Calculated properties

At the r²SCAN+rVV10 level, the reaction Zr(CH3)* + F* + CH4(g) → Zr(CH3)2* + HF(g) at a top Zr atom (originally bonded to 6 F; already out on the surface, 6.4 Å from its lattice site) on fluorinated monoclinic ZrO2(-111), with 18.0 F per nm² (in a rebuilt form of the surface, 1.33 nm² cell) (remark: not checked against measurements; includes a rearrangement of the surface; the surface has many rebuilt forms, and lower ones may exist; the surface is metastable, as it has a lower form) shows a reaction energy of ligand uptake of 2.78 eV. At the HSE06 on r²SCAN geometries level, interstitial H at the Frank partial of vacancy type in Si in Fd-3m (Burgers vector 1/3⟨111⟩, line along ⟨110⟩, fault plane (111), core structure: 5/7 ring, with every atom fourfold, one defect per 15.4 Å of line) (remark: the same calculation in r2SCAN missed its lab check) shows an E_b to the dislocation (E_b > 0 attractive), E_F at midgap, q_core = 0, q_bulk = +1 of 0.72 eV, a binding energy to the dislocation in charge state +1 (positive = attractive) of 0.70 eV and a binding energy to the dislocation in charge state -1 (positive = attractive) of 1.08 eV. At the r2SCAN level, a copper-on-gallium substitution paired with an arsenic-on-gallium antisite defect in GaAs (gallium arsenide) (charge state 0) (remark: such values missed their lab check, which had only other elements; one k-point can split like atoms by about 0.3 eV) shows an average change in gallium 2p binding energy from its perfect-crystal value for 2 atoms 3.4 Å from the defect center (initial-state approximation) of 0.00 eV, an average change in gallium 2p binding energy from its perfect-crystal value for 2 atoms 3.5 Å from the defect center (initial-state approximation) of -0.03 eV, an average change in gallium 2p binding energy from its perfect-crystal value for 2 atoms 5.3 Å from the defect center (initial-state approximation) of -0.24 eV and an initial-state Ga 2p BE shift vs. pristine bulk (one atom, 5.9 Å from defect center) of -0.17 eV. At the r²SCAN with semicore states level, an O atom (bonded to 1 In, 2 Ga and 1 Zn at 1.89 to 2.16 Å) in a-InGaZnO (In:Ga:Zn = 1:2:1) (quenched sample no. 7, free of defects) (remark: such values missed their lab check; a learned potential made the glass) shows a ¹⁷O quadrupole coupling constant (C_Q) of 2.33 MHz.